With r²SCAN+rVV10, we obtain for Ta(NtBu)(NEt2)3 adsorbed on TiN(111), with a full layer of O in the places of the next N, and H on one O in three (non-dissociative adsorption, θ = 0.62 nm⁻²) (remark: an idealized termination; at best metastable, as a reacted form is lower in r2SCAN+rVV10) a net Bader charge on the adsorbate of 0.13 e and a work function change on adsorption of -0.22 eV.